Calculated properties

LaScO3 (R3c) | MACE-MPA-0 (machine-learned potential) (remark: doubtful: the cell and its end members may not have kept one structure) | energy of mixing from La2O3 and Sc2O3 in the R-3c structure: -51.61 meV/atom